Calculated properties

Calculations on Bi₂O₆Te (P2₁/c) with DFT-r2SCAN yield a hole eff. mass (b direction) of 7.0 m0, a valence-band hole effective mass at an angle of 13° to a of 8.1 m0 and a hole effective mass at 13° from the normal to the ab plane of 10 m0.